Calculations on the (0001) surface of Mg2Sn5Te8 (P-3m1) with r²SCAN yield a vacuum work function of 5.07 eV.
Calculations on the (101) facet of SmPt2Ge2 (#129) with r²SCAN yield a vacuum work function of 3.45 eV.
With GGA-PBEsol, we obtain for the (10-17) facet of LuHfN2 (#166) a vacuum work function of 2.69 eV.
With r²SCAN, we obtain for the (102) surface of TaNb (P42/mmc) a vacuum work function of 3.89 eV.
Calculations on the (0001) surface of AlTi6O3 (P63/mmc) with GGA-PBEsol yield a vacuum work function of 4.52 eV.
With r²SCAN, we obtain for the (331) facet of YPd2 (#227) a vacuum work function of 3.55 eV.
With r²SCAN, we obtain for the (312) facet of Ta6NiRh (#200) (no spin) a vacuum work function of 3.90 eV.
Calculations on the (11-22) facet of WC-type molybdenum monophosphide with r²SCAN yield a vacuum work function of 4.54 eV.